- hydroxyl-covered wurtzite-type ZnO(0001) bearing 5.6 bridge-bonded OH groups per square nanometer, surface O atom (bonded to H and Zn, and to Ta of the adsorbate; donating an H bond to O; 0.4 Å above the adsorbate-free surface's top heavy atom) beside the adsorbed product of the step O-H* + Ta(NMe2)5 → O-Ta(NMe2)4* + HNMe2, coverage 0.92 × 10¹⁴ cm⁻²: r2SCAN ΔSCF on r2SCAN+rVV10 geometries (remark: its lab check passed, but had no case like this; the slab has an unscreened polarization field; the product may have lower forms) final-state (screening) part of the O 1s shift (relative to the substrate's own line) 0.78 eV